DFT results

[RPBE//rev-vdW-DF2] the reaction CCHCHCHC* + O* → CCHCCHC* + OH* on Ru(0001) (remark: the barrier may be too low, as DFT didn't follow the whole path): reaction barrier referenced to the separately adsorbed reactants = 2.51 eV
[rev-vdW-DF2] reaction Rh(Me-amd)* + O* → Rh(CH3NC(CH3)NCH2)* + OH* on Rh(111), Me-amd: N,N'-dimethylacetamidinate (remark: this method missed its lab check): reaction barrier referenced to the separately adsorbed reactants = 1.03 eV
[r2SCAN+rVV10//rev-vdW-DF2] surface step CH3CH2C(O)CHCHCCH* + O* → CH3CHC(O)CHCHCCH* + OH* on the (110) face of molybdenum (remark: the same calculation in rev-vdW-DF2 missed its lab check; the barrier may be too low, as DFT didn't follow the whole path): reaction barrier referenced to the separately adsorbed reactants = 1.65 eV